Simulation summary

B2GP-PLYP-D3(BJ)//ωB97X-D3(BJ) gives the gas-phase dissociative electron attachment e⁻ + AsH(NEt2)2 → AsH(NEt2) + NEt2⁻ (remark: not checked against measurements) a 0 K thermochemical limit for the reaction of 1.56 eV.